monoclinic yttrium cyanamide [C2/m, no. 12] | HSE | calculated E_g: 3.61 eV
monoclinic Bi2O48Sn17Ti5 [C2, no. 5] | r2SCANh | calculated E_g: 1.74 eV
tetragonal Ag2HfRb2Te4 [P42/mcm, no. 132] | r²SCAN | calculated E_g: 1.79 eV
chalcopyrite BeP2Sn | HSE | calculated E_g: 1.62 eV
cubic AlNbO6Pb2 [Fm-3m, no. 225] | DD-r2SCANH with spin-orbit coupling | calculated E_g: 3.81 eV
monoclinic Al4As3GaP2 [P21, no. 4] | HSE | calculated E_g: 2.35 eV
monoclinic As4PtRh [P21/c, no. 14] | r²SCAN | calculated E_g: 0.00 eV
triclinic Ce2S7Si2 [P-1, no. 2] | HSE | calculated E_g: 3.24 eV